First-principles data

lithium uranium nitride (Li3UN3) (Pm-3m, #221) by r²SCAN → mean electron mass 0.70 electron masses
Na6Be8O11 (P-1) by r²SCAN → mean electron mass 0.59 electron masses
cesium yttrium tin telluride (CsYSnTe3) (P2_1/m, #11) by r²SCAN+rVV10 → mean electron mass 0.38 electron masses
francium strontium niobium oxide (Fr2SrNb2O7) (C2/m, #12) by r²SCAN → mean electron mass 0.62 electron masses
C4H6ON2S2 (P-1, #2) by r²SCAN+rVV10 → mean electron mass 2.30 electron masses
rubidium calcium copper chloride (Rb2CaCu2Cl6) (C2/m, #12) by r²SCAN+rVV10 → mean electron mass 0.52 electron masses
rubidium silver osmium bromide (RbAgOsBr6) (C2, #5) by r²SCAN+rVV10 → mean electron mass 44.00 electron masses
VSeBr (C2/m) by r²SCAN+rVV10 → mean electron mass 4.00 electron masses
silver mercury oxide (AgHg5O6) (P-1, #2) by r²SCAN+rVV10 → mean electron mass 1.50 electron masses
Na2HgSiS4 (I-4) by r²SCAN+rVV10 → mean electron mass 0.37 electron masses
radium zirconium titanium oxide (Ra2ZrTiO6) (Fm-3m, #225) by r²SCAN → mean electron mass 0.81 electron masses
Rb6Ba4Cu12Se13 (Im-3) by r²SCAN+rVV10 → mean electron mass 0.22 electron masses
C11H15NO2 (P2_1, #4) by r²SCAN+rVV10 → mean electron mass 4.30 electron masses
rubidium lanthanum plutonium oxide (Rb4La3PuO8) (R-3m, #166) by r²SCAN → mean electron mass 0.97 electron masses
strontium zinc neptunium oxide (Sr2ZnNpO6) (C2/m, #12) by r²SCAN → mean electron mass 20.00 electron masses
RbSbS2 (P-1, #2) by r²SCAN+rVV10 → mean electron mass 0.83 electron masses